Computed values

formula & space group & theory & result \\
\hline
tetragonal PbIn₂F₄ & I4/mmm & HSE06 & calculated lowest direct bandgap 2.815 eV; median energy of optical excitations 4.859 eV \\
rhombohedral ZnMg₅SSe₅ & R3 & HSE06 & calculated lowest direct bandgap 3.507 eV \\
monoclinic NbYPb₂O₆ & C2/m & M06-SX & calculated lowest direct bandgap 3.494 eV; median energy of optical excitations 7.283 eV \\
monoclinic Zn₃Cd₂Se₃Te₂ & Cm & TASK & calculated lowest direct bandgap 1.968 eV \\